[HSE] triclinic Mg2ScWS3O3 (P1, No. 1): heat of formation = -1.85 eV per atom
[r²SCAN] trigonal BaLaSi2Ge2 (P-3m1, No. 164): heat of formation = -0.58 eV per atom
[GGA-PBEsol] hexagonal HfTaB4 (P6/mmm, No. 191): heat of formation = -0.91 eV per atom
[r²SCAN] Ti2PtPdCu2Al2 (P-4m2): heat of formation = -0.67 eV per atom
[MACE-MPA-0 (machine-learned potential)] tetragonal WPd4 (I4/mmm, No. 139): heat of formation = -0.09 eV per atom
[LAK] Cu2CdGeTeSSe2 (Cm) (remark: doubtful: it includes the strain energy of another functional's geometry): heat of formation = -0.42 eV per atom
[PET-OMAD-S (machine-learned potential)] orthorhombic TaNb3Ru4 (Imm2, No. 44): heat of formation = -0.22 eV per atom
[HSE] tetragonal VMnRu2 (P4/mmm, No. 123): heat of formation = -0.33 eV per atom